- Ba4Mg3ZnAl2 in Cm: GGA-PBEsol longitudinal speed of sound in a polycrystal 3.192 km/s, transverse speed of sound in a polycrystal 1.763 km/s, elastic Debye temperature 183.9 K
- Sc2InAl2N5 in R-3m: HSE calculated band gap 1.98 eV